Simulation summary

formula & case & functional & remark & dNN of Mg [Å] \\
\hline
single interstitial Mg atom in a-Zn₂SiO₄ & defect charge +2, energetically preferred site of each cell, arithmetic mean over cells & r²SCAN & this method missed its lab check; a learned potential made the glass & 2.00 \\
borosilicate glass with 4 B per 15 Si and one extra Mg atom & defect charge +1, energetically preferred site of each cell, arithmetic mean over cells & r²SCAN & this method missed its lab check; the glass is a bond-switching model & 2.17 \\